## MnCu3O4 (Fmmm)
DFT-HSE06 results
remark: doubtful: the reference from which the result counts may be unsound
CuO–MnO mixing energy (P42/mmc endmembers as reference): -209.2 meV per atom

## CuMnO₂ (I4₁22)
WC results
remark: doubtful: it includes the strain energy of another functional's geometry
CuO–MnO mixing energy (P42/mmc endmembers as reference): -96.89 meV per atom

## CuMn₃O₄ (Fmmm)
DFT-r2SCAN results
remark: doubtful: the cell and its end members may not have kept one structure
CuO–MnO mixing energy (P42/mmc endmembers as reference): -71.21 meV per atom